r2SCAN meta-GGA gives the (010) surface of Al5O3N3 (Pmm2) (terminated by AlN over AlN and O and, on the other side, terminated by AlN over O) an average surface energy of 2.40 J/m², an energy of occupied surface states above the valence band maximum of 0.18 eV, an unoccupied surface-state position below the conduction band edge of 0.86 eV and a directionally averaged mean tensile surface stress f of -2.6 N/m.
r2SCAN with HSE06 band edges gives the sulfur vacancy in BiAg3S3 (P21/c) (site 4e at 0.44 0.66 0.6) (remark: further charges may be stable) an E(+2/0) - E_VBM of 0.65 eV, an E_CBM - E(+2/0) of 1.24 eV, an E(0/−2) - E_VBM of 1.52 eV and an E_CBM - E(0/−2) of 0.36 eV.
HSE06 hybrid DFT predicts that the (001) surface of HfTi2Pd4Sb4 (I-42m) (ending in half a plane of Pd over Sb, from the bulk band edges) has an electron affinity χ of 3.6 eV.
r2SCAN+rVV10 predicts that the neutral sulfur vacancy in GeS2O8 (C2/c) (S-rich) has a formation energy of 7.3 eV.